First-principles data

crystal  symmetry  method  long-wavelength index of refraction  ε_∞  index of refraction n for 589 nm light  long-wavelength birefringence  birefringence at a wavelength of 589 nm  direct absorption onset at α = 1 μm⁻¹ [eV]
CuAuI₂  #6  r²SCAN+rVV10 shifted to the HSE06 gap  2.53  6.40  2.71  0.422  0.575  1.13